Computed values

PET-OMat-S (machine-learned potential) gives orthorhombic PtAg (No. 59) a volume of 16.5 Å^3/atom.
SevenNet-l3i5 (machine-learned potential) gives cubic TiV3CN3 (No. 221) a lowest zone-center optical phonon frequency (negative if imaginary) of -125.3 cm⁻¹.